First-principles data

We ran DFT-HSE06 on near-interface V_Ga, fully strained (pseudomorphic) Al0.5Ga0.5N on GaN(0001) (1.0 Å deep in Al0.5Ga0.5N, from interface 2 (N-polar (000-1) GaN against Al0.5Ga0.5N), 4-fold N coordinated) (remark: one site in one model; the defect moves or rebonds away from this site; this method missed its lab check) and found that its effective correlation energy U (charge +3) is 0.98 eV.
When the MoCl5 + HBr → MoBrCl4 + HCl protolysis transition state in the gas phase (doublet PES) is calculated with ωB97X-D3(BJ), the magnitude of the imaginary frequency is 559 cm-1, the total Hirshfeld charge on the first reactant's atoms is 0.01 e and the net spin population on the first reactant's atoms is 0.98.
When the reaction Ta-N + H2 → Ta-H + H-N of one molecule with one Ta-N bond in vitreous Ta3N5 (at one 2.2 Å bond picked for a low transition state and for a low product, with the attacked Ta bonded to 6 N, and the leaving N to 3 Ta at angles of 94° and 172° to the bond, at the transition state) is calculated with r2SCAN+rVV10 (remark: a learned potential made the glass; the attacked bond doesn't fully break), the Bader charge of the attacked Ta is 2.57 e, the Bader charge of the leaving N is -1.44 e, the Bader charge of the molecule's attacking H is -0.31 e and the Bader charge of the transferred H is 0.22 e.
When the reaction Ru(cyclo[CCHCHCHCH])* → Ru* + cyclo[CCHCHCHCH]* on Ru/Si-terminated CsCl-type RuSi(110) precovered with 14.4 Si per nm² (supercell area of 0.97 nm²) is calculated with rev-vdW-DF2 (remark: this method puts whole depositions too far uphill; the surface itself rearranges; the layer rearranges into a higher form than its reference, and a lower one may exist; an adsorbed state may be short-lived), the reaction energy (each species adsorbed separately) is 0.11 eV.